Q: What does r2SCAN give for the B-S pair (interstitial B and S on Cu's site) in Cu (Fm3̄m) (108-site supercell, pair distance 3.45 Å, no shared host neighbors, B coordinated to 6 Cu)?
A: The offset Δr(S) from the lattice site is 0.31 Å.